* Al(C₂H₅)₃Br(a) → Al(C₂H₅)₃(a) + Br(a) on Al₃Sc(111)-Al/Sc: rev-vdW-DF2 (remark: this method puts whole depositions too far uphill) reaction energy (each species adsorbed separately) -0.46 eV
* gaseous WF2Cl2⁺, doublet, cation of: dichlorodifluorotungsten: ωB97X-D3(BJ) W-F distance (center to ligand) 1.797 Å, W-Cl distance (center to ligand) 2.172 Å, Cl-W-Cl angle 109 degrees, smallest Cl-W-F angle 104 degrees, largest Cl-W-F angle 105 degrees, F-W-F angle 129 degrees
* sublimation of Ru₃(CO)₁₂, molecular crystal, space group P21/c, 4 formula units per primitive cell: rev-vdW-DF2 (remark: this method missed its lab check on differences between like compounds; probably too high, as the crystal has no thermal expansion or disorder) sublimation entropy at 298 K and 1 bar 269 J/(mol K)
* clean W(110), reaction [C4H7O]* + Mo(NtBu)2(NMe2)2 → NMe2* + [C4H7O]Mo(NtBu)2(NMe2)* (Mo(NtBu)2(NMe2)2 = bis(tert-butylimido)bis(dimethylamido)molybdenum) at a full inhibitor layer of butanal (bound by butanal → C4H7O* + ½ H2; 4.0 per nm²), 1.48 nm² cell: optB88-vdW//r²SCAN+rVV10 (remark: not checked against measurements) reaction energy (from the separated reactants to the adsorbed products) 1.50 eV
* a-Ta₂O₅ with an OH site density of 4.7 sites/nm², reaction O-H* + Ru(EtCp)(NC4H4) → O-Ru(NC4H4)* + EtCpH (Ru(EtCp)(NC4H4) = (ethylcyclopentadienyl)(pyrrolyl)ruthenium), 1.27 nm² cell, gas at 10 Pa: transition-state theory on rev-vdW-DF2//r²SCAN+rVV10 (remark: this method missed its lab check on sticking probabilities; one patch of a glass that a learned potential made; the slab has a lower form; with estimated vibrations) log10 of the rate constant of the reaction from the adsorbed state in s⁻¹ (250 °C) -7.7
* Ru(0001) slab with an ordered (2×2) overlayer of O adatoms in threefold hcp positions (¼ monolayer), C atom (in C2H6Al; bonded to 3 H and Al, and to Ru of the surface) of reacted AlMe3 (split into C2H6Al (on O and Ru) and CH3 (on Ru)), coverage 0.99 per nm²: r²SCAN on r²SCAN+rVV10 geometries (remark: other products may be lower) Bader charge of C (ground state) -0.74 e, Bader charge of C (with the core hole, counting its charge) -1.39 e, adsorbate's gain of Bader electrons with the core hole (which overstates the charge transfer) 0.46
* NiAl (Pm-3m), N trapped at a vacancy of Al, N next to 2 Ni and 3 Al, one Ni atom moved from its own site to a site of Al: r²SCAN shortest N-Ni distance 1.89 Å, shortest N-Al distance 1.92 Å, distance of N from the nearest ideal Ni site (a vacated one) 1.25 Å
* wurtzite-type GaN with antimony substituted on 8.33% of the cation sites, stress-free, one quasi-random Ga44Sb4N48 cell, single domain: PBEsol (remark: not checked against measurements; the gap is narrow, which makes responses unsure) piezoelectric constant e33 0.02 C/m², piezoelectric constant e31 0.02 C/m², piezoelectric constant e15 -0.26 C/m², piezoelectric constant e31,f of a clamped film 0.02 C/m²
* hydrogen interstitial (H_i) in amorphous In-Zn oxide with In:Zn = 1:3, 153-atom sample no. 6, Fermi level at the conduction band minimum, against ½H2: DD-PBE0 (remark: a learned potential made the glass; the activation energy is too high, to judge by measurements) lowest formation energy plus long-range migration barrier (charge +1) 0.38 eV
* Ca₃Pb (Pm3̄m), r2SCAN structure: r²SCAN + spin-orbit coupling + Boltzmann transport with a constant mean free path (remark: the same calculation in r2SCAN missed its lab check; its Fermi surface is small, so slight doping could change this greatly; it has a gap, or nearly one, in some functional, so may be no metal; the lattice has imaginary phonons at 295 K in one or more functionals) ordinary weak-field Hall coefficient at 295 K (negative if electron-like) -15.2 ×10⁻¹⁰ m³/C
* alpha-GaN, substitutional Hf impurity at the Ga site (Hf_{Ga}), charge +1, no free-carrier scattering, averaged over directions: HSE06 (partly with r²SCAN force constants) + T-matrix and Boltzmann transport (remark: the same calculation in r2SCAN missed its lab check on dopants that give free carriers; the defect's scattering is probably a little low; from a small supercell, whose images affect the defect strongly) lattice thermal conductivity at 300 K (1e17 defects/cm³) 238 W/(m K), lattice thermal conductivity at 300 K (1e18 defects/cm³) 232 W/(m K), lattice thermal conductivity at 300 K (1e19 defects/cm³) 197 W/(m K), lattice thermal conductivity at 300 K (1e20 defects/cm³) 107 W/(m K), lattice thermal conductivity at 300 K (1e21 defects/cm³) 35.5 W/(m K)
* amorphous mixed oxide of indium, gallium and zinc in the atomic proportions 2:1:3, Zn atom (bonded to 4 O; 3.74 Å from the defect) at an O vacancy (charge +2; the missing O was bonded to 1 In and 2 Zn; nearest metals Zn at 2.2 Å, Zn at 2.3 Å, In at 2.4 Å, Zn at 3.1 Å and In at 3.1 Å): r²SCAN (remark: not checked against measurements; a learned potential made the glass; without the cell's charged background, about 0.2 eV higher per unit of positive charge; with the core hole its sign may differ) initial-state Zn 1s binding-energy shift (relative to its element's mean in the defect-free film) 0.30 eV, initial-state Zn 1s binding-energy shift (relative to the same atom without the defect) 0.34 eV
* gaseous In(C5Me5)Me2, name: dimethyl(pentamethylcyclopentadienyl)indium: ωB97X-D3(BJ) Hirshfeld charge on the In atom 0.55 e, Hirshfeld charge on the pentamethylcyclopentadienyl ligand -0.20 e, least positive Hirshfeld charge on one methyl ligand -0.19 e, most positive Hirshfeld charge on one methyl ligand -0.17 e
* relaxed-Si₀.₇₅Ge₀.₂₅(001)/SiO₂ heterostructure, model's only Si atom bonded to two Ge, one O and one Si in the Si0.75Ge0.25 in a stack: PBEsol on HSE06 geometries (remark: atoms' shifts narrowly missed their lab check; one small model of the interface; the alloy is an ordered stand-in; the frozen core made Si's shifts 12% too large in test molecules) initial-state Si 2p binding-energy shift (relative to the mean line inside the Si0.75Ge0.25) 0.60 eV
* bare, unpassivated (100) TiN, surface Ti atom (bonded to 5 N, and to F of the adsorbate; 0.1 Å above the adsorbate-free surface's top heavy atom) beside reacted hexafluorobutadiene (split into C4F5 (on Ti) and F (on Ti)), coverage 0.86 per nm²: RPBE ΔSCF on r²SCAN+rVV10 geometries (remark: its lab check passed, but had no case like this; its calibration, in a metal, may not carry over; other products may be lower) core-level Ti 2p3/2 binding energy (from the Fermi level, calibrated to one measured line) 455.57 eV
* unsupported (111) nanosheet comprising 5 cationic layers of m-ZrO₂ (P21/c), with 1 × (O replaced by 2 Cl) on each face per 49 Å² cell: r²SCAN+rVV10 (remark: not checked against measurements) mean bond length of O bound to 3 cations (at the face with the lower vacuum level) 2.16 Å, mean Bader charge of O bound to 3 cations (at the face with the lower vacuum level) -1.33 e, mean bond length of O bound to 4 cations (at the face with the lower vacuum level) 2.20 Å, mean Bader charge of O bound to 4 cations (at the face with the lower vacuum level) -1.35 e
* Al₂O₃ (amorphous, 7.2 surface OH per nm²), N atom (bonded to 2 C and Si; one of 2 alike) of intact adsorbed SiH(NMe2)3, coverage 0.90 per nm²: r²SCAN ΔSCF on r²SCAN+rVV10 geometries (remark: not checked against measurements; one small patch, and a learned potential made the glass; the surface is metastable, as it has a lower form) core-level N 1s binding-energy shift (relative to N bonded to 2 C and Si in gaseous SiH(NMe2)3) 0.66 eV, initial-state part of the N 1s shift (relative to N bonded to 2 C and Si in gaseous SiH(NMe2)3) 1.40 eV, final-state (screening) part of the N 1s shift (relative to N bonded to 2 C and Si in gaseous SiH(NMe2)3) -0.74 eV
* Cu (Fm3̄m), substitutional Br dopant (Br_{Cu}): r²SCAN + defect scattering theory residual resistivity in the dilute limit 9.44 μΩ cm per at.%
* a vacancy of Se beside a vacancy of Se in the same plane in free-standing monolayer GaSe: HSE06 (remark: such values missed their lab check) transition level above valence band (+2/+1) 0.17 eV, transition level below conduction band (+2/+1) 2.68 eV, transition level relative to the vacuum level (+2/+1) -6.14 eV, transition level above valence band (+1/0) 0.53 eV, transition level below conduction band (+1/0) 2.32 eV, transition level relative to the vacuum level (+1/0) -5.79 eV
* gaseous InCl2(AsH3), name: (arsine)dichloroindium: binary-encounter-Bethe (BEB) theory on Hartree-Fock orbitals with an ωB97M-V threshold (remark: not checked against measurements) total electron-impact ionization cross section at 10 eV 0.267 Å², total electron-impact ionization cross section at 12 eV 0.690 Å², total electron-impact ionization cross section at 15 eV 2.76 Å², total electron-impact ionization cross section at 20 eV 6.57 Å², total electron-impact ionization cross section at 30 eV 11.1 Å², total electron-impact ionization cross section at 50 eV 14.6 Å²
* gas-phase formation of Sn(CH₃O)Cl and HCl from SnCl₂ and CH₃OH by protonolysis: ωB97M-V//ωB97X-D3(BJ) reaction enthalpy at 298 K 48.9 kJ/mol, Gibbs energy of reaction at 100 °C and 1 bar 54.6 kJ/mol, Gibbs energy of reaction at 200 °C and 1 bar 56.2 kJ/mol, Gibbs energy of reaction at 300 °C and 1 bar 57.7 kJ/mol, Gibbs energy of reaction at 400 °C and 1 bar 59.1 kJ/mol
* dissociation of adsorbed CH₃N(CH₃)CH₂CNCH₃ into adsorbed CH₃NCCH₂ and N(CH₃)₂ on the Si-terminated CoSi₂(111) surface: r²SCAN+rVV10//rev-vdW-DF2 (remark: the same calculation in rev-vdW-DF2 missed its lab check) activation barrier from the adsorbed reactant 0.80 eV
* Zr₂PbC (P6₃/mmc), r2SCAN structure: PBEsol + Boltzmann transport with a constant mean free path (remark: not checked against measurements) transverse orbital magnetoresistance Δρ/ρ (averaged over three axes, with field times mean free path at 100 T nm) 1.3 %, transverse orbital magnetoresistance Δρ/ρ (averaged over three axes, with field times mean free path at 1000 T nm) 36 %, longitudinal orbital magnetoresistance Δρ/ρ (averaged over three axes, with field times mean free path at 100 T nm) 0.71 %, longitudinal orbital magnetoresistance Δρ/ρ (averaged over three axes, with field times mean free path at 1000 T nm) 11 %
* elementary step Co(acac)2* + H* → Co(acac)* + acacH* over Co(0001), Hacac: acetylacetone (enol), acac: acetylacetonate: rev-vdW-DF2 (remark: this method missed its lab check; only an estimate, as no saddle converged) activation barrier from the separately adsorbed reactants 1.63 eV